Simulation summary

We ran DFT-r2SCAN on monoclinic Sc3Mg2Ga4 (space group C2/m) and found that its calculated band gap is 0.00 eV.
When tetragonal BaSm2PdO5 (space group P4/mbm) is calculated with DFT-r2SCAN, the hole mass (in the ab plane) is 4.0 m_e and the hole mass (along c) is 3.1 m_e.
We ran r2SCAN+rVV10 on orthorhombic La3AlS6 (space group Cmc2_1) and found that its elastic constant (C11) is 106 GPa, its elastic constant (C12) is 42.3 GPa, its elastic constant (C13) is 46.5 GPa, its elastic constant (C22) is 97.2 GPa, its elastic constant (C23) is 40.5 GPa and its elastic constant (C33) is 118 GPa.
When monoclinic CsCrMoF6 (space group C2/c) is calculated with r2SCAN+U, the nearest neighbours (Cr–F) is 2.01 Å, the nearest neighbours (Mo–F) is 2.03 Å and the nearest neighbours (Cs–F) is 2.96 Å.